| compound | space group | theory | result |
|---|---|---|---|
| SrHfSb2 | No. 166 | r²SCAN | lattice constant a 4.288 Å; unit-cell parameter c 22.66 Å |
| Cs2Pb2Cl3I3 | No. 47 | HSE06 | computed E_gap 1.94 eV |